Crystal  Symmetry  Functional  Result
Ca₂AlTiSi₂O₉F  P1̄  DFT-r2SCAN  distance to the next valence band 0.01 eV
NbRhIn  P6₃/mmc  DFT-r2SCAN  interband ε2 (0.5 eV) 15; interband ε2 (0.75 eV) 17; interband ε2 (1 eV) 48; interband ε2 (1.25 eV) 49; interband ε2 (1.5 eV) 40; interband ε2 (2 eV) 29
sillenite-type Bi₁₂CrO₂₀  -  r2SCAN+U  volume 16.1 Å³ per atom
Fe₆NiRh₅  Immm  DFT-r2SCAN  magnetisation 1.90 T; spin polarisation at Fermi level -81 %
U₂SnN₂  I4/mmm  DFT-r2SCAN  states at Fermi level with spin-orbit coupling 0.75 per eV per atom
Li₂SiF₆  P321  DFT-r2SCAN  mean Bader basin volume (Li) 3.0 Å³; mean Bader basin volume (Si) 2.3 Å³; mean Bader basin volume (F) 13.1 Å³
YFe₂I₈  C2/m  r2SCAN+U+rVV10  volume 47.0 Å³ per atom
Ba₂TmMoO₆  I4/mmm  r2SCAN+U shifted to the HSE06 gap  refractive index at 589 nm (across c) 2.26; refractive index at 589 nm (along c) 2.32
YMnTe₃  P2₁/m  r2SCAN+rVV10  magnetisation 0.33 T; spin polarisation at Fermi level 91 %
CaAg₂PuCl₈  P2/m  r2SCAN+rVV10  net moment 0.00 μB per atom
ScZnIn₂  Cmcm  DFT-r2SCAN  plasma frequency 4.38 eV; rms Fermi velocity 6.99 ×10⁵ m/s; resistivity times mean free path 19.0 ×10⁻¹⁶ Ω m²; lowest plasma frequency 4.21 eV; highest plasma frequency 4.46 eV; resistivity times mean free path along best axis 18.3 ×10⁻¹⁶ Ω m²
YMgPd4Zn2  R-3m  DFT-r2SCAN  reflectance (450 nm) 42 %; reflectance (550 nm) 58 %; reflectance (633 nm) 67 %; reflectance (650 nm) 68 %